compound; symmetry; functional; remark; formation energy per atom [eV/atom]
Sc2TaZn6; P6/mmm; MACE-MPA-0 (machine-learned potential); -; -0.21
rhombohedral ordered Mg0.5Zn1.5GeO4; R-3m; DFT-PBEsol; -; -1.77
Sc4In2O; I4/mmm; MACE-MPA-0 (machine-learned potential); -; -1.14
TiNiB; Cmcm; DFT-r2SCAN; -; -0.72
Nb4C3N; Fmm2; DFT-HSE06; -; -0.50
PtRhCu2; Cmmm; optB88-vdW; -; 0.02
monoclinic Pd-Pt-Ag compound Pd5PtAg2; P2/m; DFT-HSE06; -; -0.05
Ti4Co2AlGa5; I4mm; PET-OMat-S (machine-learned potential); -; -0.42
hexagonal titanium zinc carbide (Ti3ZnC); P63/mmc; PET-OMat-S (machine-learned potential); -; -0.43
monoclinic MgGeSb2O8; C2/m; DFT (LDA); doubtful: it includes the strain energy of another functional's geometry; -1.79
rhombohedral Y-Pd-Zn-Al compound Y4PdZn2Al; R-3m; r²SCAN+D3(BJ); -; -0.55
rhombohedral titanium tungsten carbide (TiWC2); R3m; DFT (LDA); doubtful: it includes the strain energy of another functional's geometry; -0.58